First-principles data

germanium, S_{Ge}-Sn_{Ge} complex, most stable geometry for each charge state by HSE06 (remark: it may have changed its form) → strain-induced change in formation energy of the defect in charge state 0, most favourable orientation, (001) biaxial strain of -2% 2 meV